{"compound": "bare W(110)", "system": "surface W atom (bonded to 10 W, and to I of the adsorbate; level with the adsorbate-free surface's top heavy atom; one of 2 alike) beside intact adsorbed EtI, coverage 0.88 per nm²", "method": "r²SCAN ΔSCF on r²SCAN+rVV10 geometries", "remark": "its lab check passed, but had no case like this; at best metastable, as a reacted form is lower", "binding energy of the W 4f7/2 photoemission line (zero at the Fermi level, calibrated using one measured line) [eV]": 31.19, "W 4f7/2 core-level shift with respect to the substrate line [eV]": -0.20, "W 4f7/2 XPS shift due to initial-state effects, measured from the substrate's own peak [eV]": -0.04, "final-state contribution to the W 4f7/2 core-level shift relative to the substrate peak [eV]": -0.16}